Nb2FeAl3 (space group P63/mmc) / r2SCAN / current spin polarization P (majority minus minority): 0.00 % / minimum plasma frequency over all directions: 2.36 eV / max. eigenvalue of the ω_p tensor: 2.40 eV / ρ × λ: 28.6 10⁻¹⁶ Ω m² / product of bulk resistivity and mean free path along the most favourable axis: 28.1 10⁻¹⁶ Ω m² / ρ_0λ along the worst transport axis: 29.6 10⁻¹⁶ Ω m²
cubic Laves phase lanthanum dialuminide / r2SCAN / current spin polarization P (majority minus minority): 0.00 % / minimum plasma frequency over all directions: 3.84 eV / max. eigenvalue of the ω_p tensor: 3.84 eV / ρ × λ: 16.0 10⁻¹⁶ Ω m² / product of bulk resistivity and mean free path along the most favourable axis: 16.0 10⁻¹⁶ Ω m² / ρ_0λ along the worst transport axis: 16.0 10⁻¹⁶ Ω m²
full-Heusler Co2FeAl / r2SCAN / current spin polarization P (majority minus minority): 99 % / minimum plasma frequency over all directions: 5.71 eV / max. eigenvalue of the ω_p tensor: 5.71 eV / ρ × λ: 12.9 10⁻¹⁶ Ω m² / product of bulk resistivity and mean free path along the most favourable axis: 12.9 10⁻¹⁶ Ω m² / ρ_0λ along the worst transport axis: 12.9 10⁻¹⁶ Ω m²
Mn2Al (space group I4/mmm) / r2SCAN / current spin polarization P (majority minus minority): 0.00 % / minimum plasma frequency over all directions: 2.82 eV / max. eigenvalue of the ω_p tensor: 5.84 eV / ρ × λ: 11.4 10⁻¹⁶ Ω m² / product of bulk resistivity and mean free path along the most favourable axis: 6.4 10⁻¹⁶ Ω m² / ρ_0λ along the worst transport axis: 18.7 10⁻¹⁶ Ω m²
MgCu2-type ScNi2 / r2SCAN / current spin polarization P (majority minus minority): 0.00 % / minimum plasma frequency over all directions: 3.40 eV / max. eigenvalue of the ω_p tensor: 3.40 eV / ρ × λ: 14.2 10⁻¹⁶ Ω m² / product of bulk resistivity and mean free path along the most favourable axis: 14.2 10⁻¹⁶ Ω m² / ρ_0λ along the worst transport axis: 14.2 10⁻¹⁶ Ω m²
nickel monosilicide (space group Pmmn) / r2SCAN / current spin polarization P (majority minus minority): 0.00 % / minimum plasma frequency over all directions: 4.79 eV / max. eigenvalue of the ω_p tensor: 5.40 eV / ρ × λ: 13.6 10⁻¹⁶ Ω m² / product of bulk resistivity and mean free path along the most favourable axis: 11.1 10⁻¹⁶ Ω m² / ρ_0λ along the worst transport axis: 16.1 10⁻¹⁶ Ω m²
NbAl (space group Cmmm) / r2SCAN / current spin polarization P (majority minus minority): 0.00 % / minimum plasma frequency over all directions: 4.73 eV / max. eigenvalue of the ω_p tensor: 6.20 eV / ρ × λ: 11.8 10⁻¹⁶ Ω m² / product of bulk resistivity and mean free path along the most favourable axis: 10.0 10⁻¹⁶ Ω m² / ρ_0λ along the worst transport axis: 14.6 10⁻¹⁶ Ω m²
TmLu3Al8 (space group R3m) / r2SCAN / current spin polarization P (majority minus minority): 0.00 % / minimum plasma frequency over all directions: 3.78 eV / max. eigenvalue of the ω_p tensor: 4.03 eV / ρ × λ: 15.5 10⁻¹⁶ Ω m² / product of bulk resistivity and mean free path along the most favourable axis: 14.9 10⁻¹⁶ Ω m² / ρ_0λ along the worst transport axis: 16.7 10⁻¹⁶ Ω m²
WRu2Ir (space group Pmm2) / r2SCAN / current spin polarization P (majority minus minority): 0.00 % / minimum plasma frequency over all directions: 5.57 eV / max. eigenvalue of the ω_p tensor: 7.31 eV / ρ × λ: 7.8 10⁻¹⁶ Ω m² / product of bulk resistivity and mean free path along the most favourable axis: 5.6 10⁻¹⁶ Ω m² / ρ_0λ along the worst transport axis: 10.3 10⁻¹⁶ Ω m²
Ta2FeOsAl2 (space group Cmcm) / r2SCAN / current spin polarization P (majority minus minority): 2 % / minimum plasma frequency over all directions: 2.34 eV / max. eigenvalue of the ω_p tensor: 2.85 eV / ρ × λ: 22.7 10⁻¹⁶ Ω m² / product of bulk resistivity and mean free path along the most favourable axis: 19.8 10⁻¹⁶ Ω m² / ρ_0λ along the worst transport axis: 27.1 10⁻¹⁶ Ω m²
LuNi (space group Pnma) / r2SCAN / current spin polarization P (majority minus minority): 0.00 % / minimum plasma frequency over all directions: 3.05 eV / max. eigenvalue of the ω_p tensor: 4.65 eV / ρ × λ: 14.0 10⁻¹⁶ Ω m² / product of bulk resistivity and mean free path along the most favourable axis: 10.5 10⁻¹⁶ Ω m² / ρ_0λ along the worst transport axis: 24.4 10⁻¹⁶ Ω m²
ScNiAl (space group Pnma) / r2SCAN / current spin polarization P (majority minus minority): 0.00 % / minimum plasma frequency over all directions: 2.78 eV / max. eigenvalue of the ω_p tensor: 3.89 eV / ρ × λ: 17.4 10⁻¹⁶ Ω m² / product of bulk resistivity and mean free path along the most favourable axis: 14.2 10⁻¹⁶ Ω m² / ρ_0λ along the worst transport axis: 23.9 10⁻¹⁶ Ω m²